{"compound": "SnSi3", "space_group": "P3m1", "system": "at 3 GPa", "method": "DFT-r2SCAN", "relative change in volume ΔV/V0 [%]": -3.651}
{"compound": "tetragonal Zn2CdMgTe4", "space_group": "P-4m2, no. 115", "method": "SCAN", "hole eff. mass (directional harmonic avg.) [m_0]": 0.259}
{"compound": "monoclinic Al2GaP2As", "space_group": "Cm, no. 8", "method": "DFT-r2SCAN", "remark": "doubtful: it includes the strain energy of another functional's geometry", "formation energy per atom [eV atom⁻¹]": -0.6}
{"compound": "SnGeCO", "space_group": "P3m1", "method": "r2SCAN+rVV10", "remark": "doubtful", "N(E) within ~0.2 eV of EF [states/eV per atom]": 0.054}